Formula; Symmetry; System; Theory; Remark; Substitution energy E_sub [eV]
A15 Nb3Si; Pm-3n; Ni substituting for Nb, 1 in 24; GGA-PBEsol; -; -0.07
orthorhombic SrCaAg₃; Cmcm; Hf substituting for Ca, 1 in 6; BEEF-vdW; doubtful: it includes the strain energy of another functional's geometry; 1.84
tetragonal Sn₂TiO₄; P4₂/mbc; Ir substituting for Sn, 1 in 8; MS-B86bl; doubtful: it includes the strain energy of another functional's geometry; 4.85
orthorhombic K₇NbAs₄; Pmn2₁; Rb substituting for K (3-fold site), 1 in 14; GGA-PBEsol; -; 0.05